First-principles data

Ce₃Ti₂N₆ [I4/mmm] was studied in r2SCAN, where its mass per unit volume equals 6.68 g cm⁻³, its formation energy with respect to competing phases equals -49 meV per atom and its crystal binding energy relative to isolated atoms equals 6.31 eV/atom. Within PBE, YNiAl₅Si [R3m] is found to have a mass per unit volume of 3.40 g cm⁻³, a formation energy with respect to competing phases of 125 meV per atom, a crystal binding energy relative to isolated atoms of 4.16 eV/atom and a total DOS at the Fermi energy of 0.36 per eV per atom.